Task: estimate the r2SCAN meta-GGA result for MgSi in Pnma, No. 62 (remark: metallic, and in good metals electrons carry most of the heat).
Answer: electron thermal conductivity ke at 300 K (WF law) 17 W/m-K, Pugh's ductility index (B/G) 1.89, longitudinal speed of sound 7.01 km/s, shear sound velocity 3.91 km/s, average elastic wave velocity vm 4.35 km/s, characteristic Debye temperature Θ 486 K and κ_min 1.2 W/m-K